formula & space group & method & result \\
\hline
Ce2 Hf2 O5 S2 & I4/mmm & DFT-r2SCAN & net magnetic moment μ 0.2 μB per atom \\
Ag1 Ba2 Sn3 & Fmmm & DFT-r2SCAN & worst-axis ρ0λ 225 ×10⁻¹⁶ Ω m² \\
V3PN & Cmcm & DFT-r2SCAN & average V Bader charge 1.13 e; average P Bader charge -1.66 e; average N Bader charge -1.72 e \\
Ba5Ga5Sn & P-6m2 & DFT-r2SCAN & mean Ba Bader volume 30.6 Å^3; mean Ga Bader volume 26.4 Å^3; mean Sn Bader volume 60.1 Å^3 \\